HSE gives SnCd3Se4 (No. 121) a calculated energy band gap of 1.61 eV.
r²SCAN predicts that VPt7Ge2 (No. 139) has an a of 3.949 angstrom and a unit cell dimension c of 20.39 angstrom.
r²SCAN gives the Pd2AgGa (110) surface (No. 123) (4.1-Å-thick slab) an E_surf of 1.21 J/m^2.
HSE gives Ag substituting for Au in Sr2CoAuN (P4/mmm) (1 in 6) an electronic DOS in a window of about ±0.4 eV centered on the Fermi energy of 0.364 states/eV per atom.
HSE predicts that the HfTiSi (10-10) surface (No. 189) (6.0-Å-thick slab) (remark: doubtful: it includes the strain energy of another functional's geometry) has an E_surf of 2.65 J/m^2.
r²SCAN predicts that Cu substituting for Hf (13-fold site) in Hf3Te2 (I4/mmm) (1 in 15) has an electronic DOS in a window of about ±0.4 eV centered on the Fermi energy of 0.510 states/eV per atom.
r²SCAN gives AgCuF3 (Pnma) (remark: doubtful: it relaxed to a cell whose proportions differ from the given one's by over 8%) a formation energy from the elements of -1.57 eV atom⁻¹.
N12 gives a neutral vacancy on the Ba sublattice in BaSrSiO4 (No. 11) (28-atom simulation cell) a net spin magnetization integrated over the cell of 2 μ_B and a largest on-site spin moment of 0.445 μ_B.